| Crystal | Case | Method | ⁶⁹Ga quadrupolar coupling constant CQ [MHz] | Voronoi spin population of the atom [electrons] |
|---|---|---|---|---|
| gallium mononitride | Be_Ga–v_Ga pair, charge -1, spin 3/2, about C1 symmetry, nucleus: Ga with 4 N at 1.93 to 1.97 Å, 1.93 Å from the atom with the most spin | r²SCAN on HSE06 geometries | -10.2 | -0.004 |